Simulation summary

r2SCAN on HSE06 geometries run on wurtzite gallium mononitride (space group P63mc, no. 186), Cd–P complex (Cd_{Ga}–P_{N}), charge 0, spin 1/2, about Cs symmetry, nucleus: Ga with 4 N at 1.93 to 1.95 Å, 4.91 Å from the atom with the most spin, mean of 2 alike finished: quadrupole coupling eQVzz/h of ⁶⁹Ga = -5.44 MHz, net spin on the atom (in its Voronoi cell) = 0.004 electrons